First-principles data

GGA-PBEsol predicts that Mg₄Pd₃Cu [R3̄m] has a bulk modulus of 97 GPa.
MACE-MPA-0 (machine-learned potential) predicts that Cd₅ZnS₃Se₃ [P3m1] (-2.25% biaxial strain in (101̄0), no Poisson relaxation) has an energy relative to the unstrained cell of 9.428 meV/atom and a mean in-plane stress, positive in tension of -2.602 GPa.
GGA-PBEsol gives Rh₄Fe [R3̄m] a lattice constant a of 2.657 Å, a lattice constant c of 32.22 Å, a density of 11.83 g/cm³, a mean distance to the nearest neighbour of 2.603 Å, a shortest distance from Rh to its first shell of neighbours of 2.568 Å and a longest distance from Rh to its first shell of neighbours of 2.701 Å.
PET-OMAD-S (machine-learned potential) predicts that Ba2Ag4Sn3Pb [P-4m2] has a lowest optical phonon at the zone centre (negative if imaginary) of 12.09 cm⁻¹.
HSE predicts that YGaB2O6 [R-3] has a volume of 10.1 Å³/atom.
PET-MAD-S 1.6 (machine-learned potential) gives Al5As4Sb [I-4] (+1.5% uniaxial strain along [001]) a volume of 24.3 Å³/atom.
AM05 gives ScAgSnS₄ [Imma] (remark: doubtful: the gap is so narrow that the bands may be crossed or inverted) a calculated smallest direct gap of 0.086 eV.
r²SCAN predicts that Zr₃TaC₂N₂ [R3̄m] (-1% (0001) biaxial strain) has a lattice constant a of 3.210 Å, a lattice constant c of 32.00 Å, a density of 8.838 g/cm³, a mean distance to the nearest neighbour of 2.269 Å, a shortest distance from Zr to its first shell of neighbours of 2.278 Å and a longest distance from Zr to its first shell of neighbours of 2.319 Å.